Simulation summary

At the HSE06 ΔSCF on r2SCAN+rVV10 geometries level, a surface Zn atom (bonded to 3 O, and to N of the adsorbate; 1.5 Å below the adsorbate-free surface's top heavy atom) beside intact adsorbed SiH3(NMe2) on clean amorphous InGaZnO4 surface (at a coverage of 0.86/nm²) (remark: its lab check passed, but had no case like this; one small patch, and a learned potential made the glass; its calibration, in a metal, may not carry over; at best metastable, as a reacted form is lower) shows a Zn 2p3/2 binding energy (referenced to the vacuum level of the adsorbate-free surface, calibrated to one measured line) of 1027.44 eV.

According to HSE06 ΔSCF on r2SCAN+rVV10 geometries, a surface Zn atom (bonded to 4 O; 1.3 Å below the adsorbate-free surface's top heavy atom; one of 3 alike) beside the adsorbed product of the step OH* + EtSH → SEt* + H2O on (0001)-oriented wurtzite-phase ZnO, surface-hydroxylated to 5.6 bridging OH groups/nm² (at a coverage of 0.92/nm²) (remark: its lab check passed, but had no case like this; the slab has an unscreened polarization field; the slab's own field lowers the top's lines by roughly 0.2 eV against the substrate's; its calibration, in a metal, may not carry over; the product may have lower forms) has a Zn 2p3/2 binding energy (referenced to the vacuum level of the adsorbate-free surface, calibrated to one measured line) of 1024.74 eV.